unsupported (001) nanosheet comprising 6 cationic layers of m-HfO₂ (P21/c), (2×1) surface supercell, unpassivated, 1 Ca_Hf + 1 V_O per 53 Å², dopants in the top cation layer | one-shot HSE06 on r2SCAN+rVV10 orbitals and geometries (remark: the same calculation in r2SCAN+rVV10 missed its lab check) | Ca segregation energy from the middle of the slab, negative values favourable: -2.432 eV per Ca